Computed values

rev-vdW-DF2 run on reaction Rh(C2H4)2(acac)* → Rh(C2H4)2* + acac* on Rh(111) precovered with 5.1 C2H5 per nm², 1.57 nm² cell, acac: acetylacetonate (remark: DFT didn't follow the whole path) finished: Rh-O bond length in the transition state (breaking bond) = 2.67 Å, ν_imag of the transition state (magnitude, slab frozen) = 75 cm⁻¹, net Bader charge of the adsorbate at the transition state = -0.24 e, zero-point vibrational energy correction to the forward reaction barrier = -0.09 eV
PBEsol ΔSCF on r2SCAN geometries run on zinc-blende gallium(III) arsenide (F-43m, #216), B–vacancy defect pair (B_{Ga}–V_{As}), charge +3, atom: As with 1 B at 2.05 Å and 3 Ga at 2.52 to 2.53 Å, 2.1 Å from the defect (remark: such values missed their lab check; one k-point can split like atoms by about 0.3 eV) finished: ΔE_B(As 3d) relative to the perfect crystal = 0.85 eV
finite-field PBEsol run on hydrogen-terminated silicon (100)-(2×1) with one hydrogen atom at each end of every dimer, those unreacted Si-H bonds that were held in place (7 per cell) around the step Si-H* + BCl3 → Si-BCl2* + HCl, 1.2 nm² cell (remark: not checked against measurements; the product may have lower forms; each bond is taken as a local mode) finished: summed IR stretch intensity (after the step, E ⊥ surface) = 66 km/mol
ωB97M-V//ωB97X-D3(BJ) run on intermediate in the gas-phase ligand metathesis TiBr4 + Ga(CH3)3 → Ti(CH3)Br3 + Ga(CH3)2Br, singlet, with both the old and the new bonds (remark: not checked against measurements) finished: 298 K enthalpy referenced to the isolated reactants = 6.0 kJ mol⁻¹
RPBE//rev-vdW-DF2 run on loss of one H atom from adsorbed CH3CH2CH to the Ir(100) surface, leaving CH3CH2C* and H* finished: activation energy from the adsorbed reactant = 0.20 eV
PBEsol on HSE06 geometries run on boron nitride (F-43m, #216), antisite B on the N sublattice (B_{N}), charge -1, spin 1/2, about C3v symmetry, nucleus: N with 4 B at 1.54 to 1.59 Å, 2.51 Å from the atom with the most spin, mean of 3 alike finished: a_iso(¹⁴N) = 8.44 MHz, ¹⁴N anisotropic hyperfine constant b (A∥ = a + 2b) = 2.29 MHz, C_Q(¹⁴N) = -0.14 MHz, Voronoi atomic spin population ρ = 0.039 electrons
LAK on r2SCAN geometries run on amorphous phase of In-Ga-Zn-O with 1:3:2 cation stoichiometry, O atom (bonded to 2 In and 1 Ga; 3.39 Å from the defect) at an O vacancy (charge +2; the missing O was bonded to 1 In, 1 Ga and 2 Zn; nearest metals Ga at 2.0 Å, Zn at 2.1 Å, Zn at 2.5 Å, In at 2.7 Å and Ga at 3.5 Å) (remark: such values missed their lab check; a learned potential made the glass; includes a lasting rearrangement of the glass; the sign means little, as η is near 1) finished: electric quadrupole coupling constant C_Q of the O-17 nucleus = 4.18 MHz
G0W0@r2SCAN + r2SCAN+rVV10 relaxation energies run on monoclinic arsenic selenide, Rh substituting for As (Rh_{As}), on the 4e site with 3 Se neighbours at a mean 2.42 Å (remark: less sure for a partly filled d or f shell; a charge may not be stable; an unsure finite-size correction; not converged with the cell's size; not checked against measurements) finished: E(3-/4-) - E_VBM = 2.03 eV
PBE0-D3(BJ)/SMD//B3LYP-D4 run on Si(SiH3)F2-H + H2O2 + HF reaction in water oxidizing the Si-H bond (silicon cluster model), 3 further explicit waters, etchant at 1 mol/L, its parts already together, multistep oxidation (remark: this method missed its lab check) finished: overall free-energy barrier ΔG‡ (25 °C, largest climb from the reactants or any earlier minimum) = 70.2 kJ mol⁻¹, per-bond log10 TST rate (rate in s⁻¹) for 1 M preassociated etchant at T = 25 °C = 0.5
r2SCAN meta-GGA run on amorphous phase of In-Ga-Zn-O with 3:2:1 cation stoichiometry, O atom (bonded to 3 Ga; 3.07 Å from the defect) at an O vacancy (charge 0; the missing O was bonded to 2 In and 1 Ga; nearest metals In at 1.7 Å, In at 1.9 Å, Ga at 2.6 Å, Ga at 3.1 Å and Ga at 3.4 Å) (remark: not checked against measurements; a learned potential made the glass; with the core hole its sign may differ) finished: initial-state O 1s binding energy relative to the average for oxygen in the defect-free film = 0.36 eV, O 1s binding energy shift without final-state effects, relative to the same atom in the absence of the defect = 0.03 eV
GGA-PBEsol run on diffusion of silicon along the Σ5 (210)[001] symmetrical tilt grain boundary in body-centered cubic molybdenum (remark: the same calculation in r2SCAN missed its lab check) finished: E_segr vs the solute in its ground-state site in bulk Mo (<0 = bound) = -1.27 eV
HSE06 hybrid DFT run on ferroelectric orthorhombic hafnia, Ta–H defect pair (Ta_{Hf}–H_{i}), charge -3, spin 1/2, about C1 symmetry, nucleus: Ta with 1 H at 1.79 Å and 6 O at 2.11 to 2.35 Å, part of the defect and with the most spin (remark: transition-metal guests' couplings missed their lab check; much of the isotropic part may be the PAW potential's error; the PAW potential made test molecules' isotropic parts too large; the electron may be partly the host's own; the orbital term is left out, and may be large; the isotropic part lacks core polarization; in a test radical the isotropic part was over 25% off the all-electron value) finished: isotropic part a_iso of the ¹⁸¹Ta hyperfine tensor = -294 MHz
ωB97M-V/SMD//B3LYP-D4 run on first transition state in the aqueous cleavage of the B-O bond of B(OH)2-OSi(OH)3 (a cluster model of borosilicate glass) by HF2⁻, 6 further explicit waters, etchant at 1 mol/L, associative path; at this point: B-F forms finished: B–O(leaving group) Wiberg bond index = 0.89, IAO atomic charge at the B centre = 0.90 e, partial charge on the leaving oxygen from intrinsic atomic orbital analysis = -0.88 e, bond order (Wiberg) of the nascent B–F bond = 0.30
rev-vdW-DF2 run on reaction H2* + Cl* → HCl* + H* on Sc/Si-terminated ScSi(010) (axes c < a < b) (remark: this method missed its lab check; freeing the products takes more than this barrier; probably too high; no saddle, and the path may rise further; a reactant or product has no intact minimum) finished: proposed-path barrier height with the reactants adsorbed far apart as the zero of energy = 2.03 eV
r2SCAN+rVV10 run on bare bixbyite Y2O3(111), top Y atom (originally bonded to 5 O) carrying 1 CH3COO (the surface has 1 H on its O atoms), 1.94 nm² cell (remark: a state may be metastable) finished: Bader partial charge on the yttrium atom = 2.20 e, total Bader charge of the ligands = -0.84 e, outward shift of the Y atom = 0.03 Å, shortest bond distance from the Y atom to the surface = 2.13 Å, residual coordination number of the Y atom to the surface = 4
r2SCAN on HSE06 geometries run on corundum (aluminum oxide), Y–H defect pair (Y_{Al}–H_{i}), charge 0, spin 1/2, about C1 symmetry, nucleus: Al with 6 O at 1.87 to 1.97 Å and 1 H at 1.91 Å, 1.91 Å from the atom with the most spin (remark: this charge is never the stable one; the isotropic part lacks core polarization) finished: isotropic hyperfine parameter a for ²⁷Al = -29.2 MHz, b(²⁷Al) = (A_∥ − A_iso)/2 = 3.00 MHz
r2SCAN-D4//ωB97X-D3(BJ) run on the gas-phase ion-pair formation e⁻ + MgCl(NEtMe) → MgCl⁻ + NEtMe⁺ (rearranged) + e⁻ (remark: not checked against measurements) finished: minimum energy thermochemically required for the reaction at 0 K = 6.65 eV
HSE06 hybrid DFT run on tetragonal STO, Ru substituting for Ti (Ru_{Ti}), charge 0, spin 1, about C1 symmetry, nucleus: O with 1 Ru at 1.94 Å, 1 Ti at 1.99 Å and 2 Sr at 2.68 to 2.69 Å, 1.94 Å from the atom with the most spin (remark: some of the distortion may be the host's own) finished: smallest-magnitude principal value of the ¹⁷O hyperfine tensor = 7.80 MHz, principal component of A(¹⁷O) with the second-largest magnitude = -9.37 MHz, oxygen-17 hyperfine interaction tensor eigenvalue farthest from zero = -9.93 MHz, core-polarization contribution to the ¹⁷O isotropic hyperfine coupling constant = 8.86 MHz
HSE06 hybrid DFT run on oxygen vacancy with an added hydrogen atom near the interface of Al2O3 deposited on GaN(0001), 1.1 Å into the amorphous Al2O3 from interface 2, the N face, (000-1), of GaN against Al2O3 (remark: one site in one model; the passivant doesn't stay bonded at the defect; its depth differs with its charge) finished: integrated spin density in charge state +1 = 0.00 μ_B, shortest interatomic distance from the H atom to a bonded neighbour, N, charge state +1 = 1.029 Å, IAO-based partial atomic charge on H at total charge +1 = 0.32 e
r2SCAN meta-GGA run on amorphous phase of In-Ga-Zn-O with 4:1:1 cation stoichiometry, O atom (bonded to 2 In, 1 Ga and 1 Zn; 3.65 Å from the defect) at an O vacancy (charge +2; the missing O was bonded to 2 In and 1 Ga; nearest metals In at 2.5 Å, Ga at 2.6 Å, In at 2.6 Å, In at 3.2 Å and In at 3.5 Å) (remark: such values missed their lab check; a learned potential made the glass; the sign means little, as η is near 1) finished: electric quadrupole coupling constant C_Q of the O-17 nucleus = -1.66 MHz, quadrupolar asymmetry parameter η_Q = 0.94
r2SCAN with semicore states run on amorphous Ga-Zn oxide (Ga:Zn = 2:1), Ga atom (bonded to 4 O at 1.79 to 1.91 Å) (the higher in coupling of 2 such), defect-free, quenched sample 7 (remark: such values missed their lab check; a learned potential made the glass) finished: nuclear quadrupole coupling constant C_Q of ⁷¹Ga = 20.8 MHz
ωB97M-V/C-PCM//B3LYP-D4 run on the aqueous cleavage of the Ge-O bond of Ge(OH)3-OSiH3 (a cluster model of SiGe's oxide) by HF2⁻, no further explicit waters, etchant at 1 mol/L, associative path (remark: this method missed its lab check; the change with temperature is unreliable; with so few waters the barrier may be far off) finished: common logarithm of the transition-state theory (TST) rate per bond per second in 1 molar etchant at 80 °C = 8.4
harmonic transition-state theory on r2SCAN+rVV10//rev-vdW-DF2 run on elementary step Hf(NH3)F3* → Hf(NH3)F2* + F* at the Hf/N-terminated (100) surface of HfN (remark: the same calculation in rev-vdW-DF2 missed its lab check on barriers) finished: log10(k_1/s⁻¹), forward step, T = 200 °C = 4.2, log10(k_1/s⁻¹), forward step, T = 300 °C = 5.6, log10(k_1/s⁻¹), forward step, T = 400 °C = 6.5, log10 of the reverse rate constant in s⁻¹ at 300 °C, per site at unit coverages = 4.7
LAK with a full core hole on r2SCAN geometries run on amorphous indium zinc oxide with an atomic In:Zn ratio of 2:1, O atom (neighbours Zn at 2.06 Å (which has 4 O), In at 2.12 Å (5 O), In at 2.16 Å (5 O), In at 2.52 Å (6 O); 1.9 Å from the defect) at an O vacancy (charge +2; the missing O was bonded to 3 In; nearest metals In at 1.9 Å, In at 2.2 Å, In at 2.5 Å, In at 3.0 Å and In at 3.2 Å), 1 eV broadening, energy scale calibrated to ZnO's measured peak (remark: such values missed their lab check; a learned potential made the glass) finished: onset energy of the oxygen K-edge NEXAFS spectrum at the 0.25 Mb level = 531.07 eV, O K-edge XAS centroid (528–548 eV) = 538.21 eV, E_peak (O K-edge XAS, peak 1 of 4) = 532.6 eV, absorption peak position E_peak at the O K edge (peak 2 of 4) = 535.3 eV, energy of the 3rd of 4 absorption maxima at the oxygen K edge = 542.1 eV, E_peak (O K-edge XAS, peak 4 of 4) = 546.2 eV
r2SCAN meta-GGA run on zinc-blende InP (F-43m), Al migration by the interstitial mechanism, path: the lowest for long-range travel, charge +1 finished: activation energy for migration = 0.89 eV
G0W0@ωB97X-D3(BJ)//ωB97X-D3(BJ) run on gaseous MoO2(NEt2), name: (diethylamido)dioxomolybdenum (remark: not checked against measurements) finished: negative of the energy of occupied level 7 relative to vacuum, counted from the highest, degenerate levels grouped = 12.9 eV, negative of the energy of occupied level 8 relative to vacuum, counted from the highest, degenerate levels grouped = 12.9 eV, negative of the energy of occupied level 9 relative to vacuum, counted from the highest, degenerate levels grouped = 13.2 eV, negative of the energy of occupied level 10 relative to vacuum, counted from the highest, degenerate levels grouped = 13.3 eV, negative of the energy of occupied level 11 relative to vacuum, counted from the highest, degenerate levels grouped = 13.6 eV, negative of the energy of occupied level 12 relative to vacuum, counted from the highest, degenerate levels grouped = 13.8 eV
r2SCAN meta-GGA run on 4H-silicon carbide (P6_3mc, #186), Zn at an interstitial site (Zn_{i}), 4H polytype, neutral finished: d(Zn–C) for the 3rd–4th nearest C atoms = 2.11 Å, Zn–C bond-stretching force constant k (3rd–4th closest C atoms) = 4.0 eV/Å², d(Zn–Si) for the 2nd closest Si atom = 2.26 Å, radial Zn–Si force constant k_r (2nd closest neighbouring Si atom) = 9.7 eV/Å²
HSE06 hybrid DFT run on an O vacancy with added H near the interface of monoclinic HfO2(001) on amorphous SiO2, 0.5 Å into the monoclinic HfO2 from interface 2 (remark: one site in one model; includes a wider rearrangement of the stack; not checked against measurements) finished: passivation reaction energy (negative if exothermic) exchanging atoms with H2 molecules (Fermi level at mid-gap of monoclinic HfO2) = -0.79 eV
r2SCAN on HSE06 geometries run on ordered Hf0.5Zr0.5O2 (Pc, #7), W–H defect pair (W_{Hf}–H_{i}), polar orthorhombic phase, Hf and Zr in alternate (001) planes, charge +1, spin 1, about C1 symmetry, nucleus: O with 1 W at 2.07 Å, 2 Zr at 2.14 to 2.26 Å and 1 Hf at 2.24 Å, 2.07 Å from the atom with the most spin finished: ¹⁷O quadrupole coupling constant = -2.52 MHz, Voronoi atomic spin population ρ = 0.068 electrons
r2SCAN meta-GGA run on amorphous gallium zinc oxide with an atomic Ga:Zn ratio of 1:1, O atom (neighbours Ga at 1.93 Å (which has 5 O), Ga at 1.95 Å (4 O), Zn at 2.01 Å (4 O), Zn at 2.22 Å (4 O); 2.64 Å from the defect) at an O vacancy (charge 0; the missing O was bonded to 1 Ga and 3 Zn; nearest metals Zn at 1.4 Å, Zn at 1.8 Å, Zn at 2.1 Å, Ga at 2.2 Å and Ga at 3.5 Å) (remark: not checked against measurements; a learned potential made the glass; with the core hole its sign may differ) finished: initial-state O 1s binding energy relative to the average for oxygen in the defect-free film = 0.31 eV, O 1s binding energy shift without final-state effects, relative to the same atom in the absence of the defect = 0.67 eV
RPBE//r2SCAN+rVV10 run on clean (0001) face of AlN in the (2×2) aluminum-adatom phase, reaction AsH3(g) → AsH2* + H* (dissociative adsorption; AsH2 goes to the Al rest atom and H to the Al adatom) at an adatom and the nearest rest atom (bare Al and bare Al), 1.00 nm² cell (remark: not checked against measurements; one fragment hasn't reached its own site; other bonds change too) finished: relative energy of the product (non-interacting reactants taken as zero) = -1.43 eV
PBE0-D3(BJ)/SMD//B3LYP-D4 run on Si-C bond scission of SiF3-CH2NH2 by water in aqueous solution (cluster model of an as-made or plasma-exposed low-k film), 3 further explicit waters, in pure water, associative path (remark: this method missed its lab check; the change with temperature is unreliable) finished: decadic logarithm of the Eyring–Polanyi rate per bond in s⁻¹ at 80 °C in neat water = -7.3, decadic logarithm of the Eyring–Polanyi rate per bond in s⁻¹ at 160 °C in neat water = -3.7